compound	space group	system	theory	average nearest-neighbor distance [Å]	vertical distance between the film's topmost and bottommost nuclei [Å]	minimum interatomic distance [Å]
SrPbSe2(11-20) surface	R-3m, rhombohedral	film thickness 8.7 Å	HSE06	2.889	6.587	2.841